With DFT-HSE06, we obtain for Ca4AsP11 (P1, #1) a calculated direct gap Eg,dir of 1.965 eV.
Calculations on Rb2TlInO4 (P2/m) (+2% biaxial strain in the (010) plane) with DFT-HSE06 yield a calculated direct gap Eg,dir of 2.521 eV.
With PBEsol+U, we obtain for AuCu2VSe4 (P-42m) a calculated direct gap Eg,dir of 1.143 eV.
Calculations on SO2 (P2_12_12_1, #19) (shear strain of +1.5% between the [001] and [010] directions) with TPSSh yield a calculated direct gap Eg,dir of 4.256 eV.
Calculations on SO3 (P2_1/c, #14) (+2.25% biaxial (001) strain at constant perpendicular cell length) with HSE06+D3(BJ) yield a calculated direct gap Eg,dir of 7.757 eV, an energy difference ΔE with respect to the unstrained lattice of 1.949 meV/atom and a mean in-plane stress (negative in compression) of 1.002 GPa.
Calculations on MgSnSe2 (P-3m1, #164) (cell parameters taken from MgGeSe2) with optB88-vdW yield a calculated direct gap Eg,dir of 0.386 eV.
Calculations on In4Ga2P3As3 (P3m1) (at 4 GPa) with GW (G₀W₀@HSE06) yield a calculated direct gap Eg,dir of 1.266 eV.
With r²SCANh, we obtain for Ga4P2AsSb (P3m1, #156) (cell parameters taken from Al4P2AsSb) a calculated direct gap Eg,dir of 0.346 eV.